Li₈Ag in I4/mmm, no. 139 was studied in DFT (r2SCAN), where its formation enthalpy equals -0.05 eV per atom.
Within PET-MAD-S 1.6 (machine-learned potential), NaLiAgF₆ in P3̄1c, no. 163 is found to have a formation enthalpy of -1.94 eV per atom.
Within r²SCAN+rVV10, V₂CrTe₆ in C2/m, no. 12 is found to have a formation enthalpy of -0.40 eV per atom.
Within DFT (LDA), SrNbB4 in P6/mmm is found to have a formation enthalpy of -0.47 eV per atom.